Computed values

At the ωB97M-V without VV10//ωB97X-D3(BJ) level, gaseous TaCl5(NCMe) (name: (acetonitrile)pentachlorotantalum) (remark: not checked against measurements) shows a mean electronic polarisability at zero frequency of 22.3 Å³.

At the ωB97M-V without VV10//ωB97X-D3(BJ) level, gaseous NiCl(OH) (name: chloro(hydroxo)nickel) (remark: not checked against measurements) shows a mean electronic polarisability at zero frequency of 6.79 Å³.

At the ωB97M-V without VV10//ωB97X-D3(BJ) level, gaseous Zn(allyl)2 (name: bis(allyl)zinc) (remark: not checked against measurements) shows a mean electronic polarisability at zero frequency of 15.8 Å³.

According to ωB97M-V without VV10//ωB97X-D3(BJ), gaseous PFCl (name: chlorofluorophosphorus) (remark: not checked against measurements) has a mean electronic polarisability at zero frequency of 6.06 Å³.

At the ωB97M-V without VV10//ωB97X-D3(BJ) level, gaseous OsI3 (name: osmium triiodide) (remark: not checked against measurements) shows a mean electronic polarisability at zero frequency of 23.2 Å³.

At the ωB97M-V without VV10//ωB97X-D3(BJ) level, gaseous InCl2(OSiMe3) (name: dichloro(trimethylsiloxo)indium) (remark: not checked against measurements) shows a mean electronic polarisability at zero frequency of 18.7 Å³.

According to ωB97M-V without VV10//ωB97X-D3(BJ), gaseous VS (name: vanadium monosulfide) (remark: not checked against measurements) has a mean electronic polarisability at zero frequency of 12.6 Å³.

At the ωB97M-V without VV10//ωB97X-D3(BJ) level, gaseous PdCp(OH) (name: (cyclopentadienyl)(hydroxo)palladium) (remark: not checked against measurements; a ground state's spin is unsure) shows a mean electronic polarisability at zero frequency of 14.5 Å³.

At the ωB97M-V without VV10//ωB97X-D3(BJ) level, gaseous TeH(SH) (name: hydrido(sulfanyl)tellurium) (remark: not checked against measurements) shows a mean electronic polarisability at zero frequency of 9.49 Å³.

According to ωB97M-V without VV10//ωB97X-D3(BJ), gaseous AsH2Me (name: methylarsine) (remark: not checked against measurements) has a mean electronic polarisability at zero frequency of 7.15 Å³.

According to ωB97M-V without VV10//ωB97X-D3(BJ), gaseous WBr5 (name: tungsten pentabromide) (remark: not checked against measurements) has a mean electronic polarisability at zero frequency of 24.3 Å³.

At the ωB97M-V without VV10//ωB97X-D3(BJ) level, gaseous Zr(OH) (name: hydroxozirconium) (remark: not checked against measurements) shows a mean electronic polarisability at zero frequency of 17.5 Å³.

At the ωB97M-V without VV10//ωB97X-D3(BJ) level, gaseous PdMe2 (name: dimethylpalladium) (remark: not checked against measurements) shows a mean electronic polarisability at zero frequency of 9.78 Å³.

According to ωB97M-V without VV10//ωB97X-D3(BJ), gaseous Zr(NHMe)(OMe)3 (name: trimethoxo(methylamido)zirconium) (remark: not checked against measurements) has a mean electronic polarisability at zero frequency of 17.7 Å³.

According to ωB97M-V without VV10//ωB97X-D3(BJ), gaseous Ru(C4H6)(CO)2 (name: (butadiene)dicarbonylruthenium) (remark: not checked against measurements) has a mean electronic polarisability at zero frequency of 16.7 Å³.

At the ωB97M-V without VV10//ωB97X-D3(BJ) level, gaseous LuF (name: lutetium monofluoride) (remark: not checked against measurements) shows a mean electronic polarisability at zero frequency of 14.1 Å³.

At the ωB97M-V without VV10//ωB97X-D3(BJ) level, gaseous Fe(allyl) (name: (allyl)iron) (remark: not checked against measurements; a ground state's spin is unsure) shows a mean electronic polarisability at zero frequency of 12.6 Å³.

According to ωB97M-V without VV10//ωB97X-D3(BJ), gaseous Ru(CO)3(PH3) (name: tricarbonyl(phosphine)ruthenium) (remark: not checked against measurements) has a mean electronic polarisability at zero frequency of 17.2 Å³.

At the ωB97M-V without VV10//ωB97X-D3(BJ) level, gaseous FeOBr (name: bromooxoiron) (remark: not checked against measurements) shows a mean electronic polarisability at zero frequency of 8.47 Å³.

At the ωB97M-V without VV10//ωB97X-D3(BJ) level, gaseous SnCl2(OiPr) (name: dichloro(isopropoxo)tin) (remark: not checked against measurements) shows a mean electronic polarisability at zero frequency of 17.0 Å³.

According to ωB97M-V without VV10//ωB97X-D3(BJ), gaseous ZrCl(NH2)2 (name: diamidochlorozirconium) (remark: not checked against measurements) has a mean electronic polarisability at zero frequency of 12.5 Å³.

According to ωB97M-V without VV10//ωB97X-D3(BJ), gaseous Ru(EtCp)Me (name: (ethylcyclopentadienyl)(methyl)ruthenium) (remark: not checked against measurements) has a mean electronic polarisability at zero frequency of 18.5 Å³.

At the ωB97M-V without VV10//ωB97X-D3(BJ) level, gaseous GeH(NH2) (name: amidohydridogermanium) (remark: not checked against measurements) shows a mean electronic polarisability at zero frequency of 6.77 Å³.

At the ωB97M-V without VV10//ωB97X-D3(BJ) level, gaseous InCl3(OMe2) (name: trichloro(dimethyl ether)indium) (remark: not checked against measurements) shows a mean electronic polarisability at zero frequency of 15.9 Å³.

According to ωB97M-V without VV10//ωB97X-D3(BJ), gaseous Zn(nBu) (name: butylzinc) (remark: not checked against measurements) has a mean electronic polarisability at zero frequency of 13.9 Å³.

According to ωB97M-V without VV10//ωB97X-D3(BJ), gaseous GaCl(OEt) (name: chloro(ethoxo)gallium) (remark: not checked against measurements) has a mean electronic polarisability at zero frequency of 11.6 Å³.

At the ωB97M-V without VV10//ωB97X-D3(BJ) level, gaseous SiCl2(AsH3) (name: (arsine)dichlorosilicon) (remark: not checked against measurements) shows a mean electronic polarisability at zero frequency of 14.5 Å³.

At the ωB97M-V without VV10//ωB97X-D3(BJ) level, gaseous SiMeBr2 (name: dibromo(methyl)silicon) (remark: not checked against measurements) shows a mean electronic polarisability at zero frequency of 12.8 Å³.

At the ωB97M-V without VV10//ωB97X-D3(BJ) level, gaseous [GaI3]2 (name: gallium triiodide dimer) (remark: not checked against measurements) shows a mean electronic polarisability at zero frequency of 39.7 Å³.

At the ωB97M-V without VV10//ωB97X-D3(BJ) level, gaseous SnMe2(SiH3) (name: dimethyl(silyl)tin) (remark: not checked against measurements) shows a mean electronic polarisability at zero frequency of 15.9 Å³.

According to ωB97M-V without VV10//ωB97X-D3(BJ), gaseous PtMe(cod) (name: (1,5-cyclooctadiene)(methyl)platinum) (remark: not checked against measurements) has a mean electronic polarisability at zero frequency of 21.0 Å³.

According to ωB97M-V without VV10//ωB97X-D3(BJ), gaseous GeMe3(NSi2H6) (name: (disilylamino)trimethylgermane) (remark: not checked against measurements) has a mean electronic polarisability at zero frequency of 18.8 Å³.